{"compound": "Sr2Ni4ZnGe3", "space_group": "P-4m2", "method": "r2SCAN", "colour CIELAB (L*)": 81, "colour CIELAB (a*)": -3, "colour CIELAB (b*)": 11, "colour CIELAB (C*)": 12}
{"compound": "ordered CaGa0.5Al1.5", "space_group": "R-3m", "method": "r2SCAN", "colour CIELAB (L*)": 79, "colour CIELAB (a*)": 7, "colour CIELAB (b*)": -2, "colour CIELAB (C*)": 7}
{"compound": "BaGa2Ge2", "space_group": "P-3m1", "method": "r2SCAN", "colour CIELAB (L*)": 73, "colour CIELAB (a*)": -1, "colour CIELAB (b*)": -8, "colour CIELAB (C*)": 8}
{"compound": "Y3RhPt2In2Ge", "space_group": "Amm2", "method": "r2SCAN", "colour CIELAB (L*)": 74, "colour CIELAB (a*)": 0.00, "colour CIELAB (b*)": -1, "colour CIELAB (C*)": 1}
{"compound": "GaBi", "space_group": "Cmcm", "method": "r2SCAN+rVV10", "colour CIELAB (L*)": 94, "colour CIELAB (a*)": 0.00, "colour CIELAB (b*)": 1, "colour CIELAB (C*)": 1}
{"compound": "Zr2ZnGa3", "space_group": "R-3m", "method": "r2SCAN", "colour CIELAB (L*)": 78, "colour CIELAB (a*)": 0.00, "colour CIELAB (b*)": 2, "colour CIELAB (C*)": 2}
{"compound": "YbCd3O4", "space_group": "Cmmm", "method": "r2SCAN", "colour CIELAB (L*)": 33, "colour CIELAB (a*)": -1, "colour CIELAB (b*)": -11, "colour CIELAB (C*)": 11}
{"compound": "Pd8Se", "space_group": "P-62m", "method": "r2SCAN", "colour CIELAB (L*)": 84, "colour CIELAB (a*)": 1, "colour CIELAB (b*)": 1, "colour CIELAB (C*)": 2}
{"compound": "CaIrPtAl2", "space_group": "P4/nmm", "method": "r2SCAN", "colour CIELAB (L*)": 82, "colour CIELAB (a*)": 1, "colour CIELAB (b*)": 2, "colour CIELAB (C*)": 3}
{"compound": "Mg3Rh4Sn", "space_group": "P4/mmm", "method": "r2SCAN", "colour CIELAB (L*)": 79, "colour CIELAB (a*)": -1, "colour CIELAB (b*)": 4, "colour CIELAB (C*)": 4}
{"compound": "Mg2Cu5Zn", "space_group": "P4/mmm", "method": "r2SCAN", "colour CIELAB (L*)": 89, "colour CIELAB (a*)": 9, "colour CIELAB (b*)": 31, "colour CIELAB (C*)": 33}
{"compound": "MoSi2-type FeAl2", "space_group": "I4/mmm", "method": "r2SCAN", "colour CIELAB (L*)": 78, "colour CIELAB (a*)": 1, "colour CIELAB (b*)": -1, "colour CIELAB (C*)": 2}